Simulation summary

We ran r²SCAN-D4/SMD//B3LYP-D4 on the aqueous Si(OSiH$_{3}$)$_{2}$Cl-OSiH$_{3}$ + F⁻ reaction (Si–O cleavage, SiO$_{2}$ cluster model) (3 further explicit waters, etchant at 1 mol/L, associative path) (remark: this method missed its lab check; a lower path may exist) and found that its Gibbs free energy of activation ΔG‡ at 25 °C for the greatest climb from the reactants or any previously reached minimum is 82.3 kJ/mol and its log10 of the pseudo-first-order Eyring rate constant per bond in s⁻¹ at 25 °C and 1 mol/L etchant is -1.6.
We ran r²SCAN-D4/SMD//B3LYP-D4 on the aqueous cleavage of the Si-N bond of Si(NHSiH3)2F-NHSiH3 (a cluster model of silicon nitride) by NH2OH (by its O) (3 further explicit waters, etchant at 1 mol/L, associative path) (remark: this method missed its lab check; ωB97M-V's Si-N barriers are far below those from measured etch rates) and found that its Gibbs free energy of activation ΔG‡ at 25 °C for the greatest climb from the reactants or any previously reached minimum is 52.9 kJ/mol and its log10 of the pseudo-first-order Eyring rate constant per bond in s⁻¹ at 25 °C and 1 mol/L etchant is 3.5.
When aqueous-phase Hf–O bond scission by HF + H$_{3}$O⁺ in the HfO$_{2}$ model cluster Hf(OH)$_{3}$-OHf(OH)$_{3}$ (3 further explicit waters, etchant at 1 mol/L, its parts already together, a path on which the metal first binds the new group) is calculated with LC-ωPBE-D3(BJ)/SMD//B3LYP-D4 (remark: this method missed its lab check; the metal has fewer neighbors than in many solids, so may react far more easily than its film; the metal may hold too few waters; ωB97M-V's barriers on metals are below measured ones; forms with a further bridge, which can be much lower, were left out), the Gibbs free energy of activation ΔG‡ at 25 °C for the greatest climb from the reactants or any previously reached minimum is 70.0 kJ/mol and the log10 k (Eyring, per bond, k in s⁻¹, 25 °C, 1 M preassociated etchant) is 0.5.
When the aqueous oxidation of the Si-H bond of Si(OSiH3)3-H (a cluster model of silicon's native oxide) by peracetic acid (3 further explicit waters, etchant at 1 mol/L, multistep oxidation) is calculated with r²SCAN-D4/SMD//B3LYP-D4 (remark: this method missed its lab check), the Gibbs free energy of activation ΔG‡ at 25 °C for the greatest climb from the reactants or any previously reached minimum is 62.4 kJ/mol and the log10 of the pseudo-first-order Eyring rate constant per bond in s⁻¹ at 25 °C and 1 mol/L etchant is 1.9.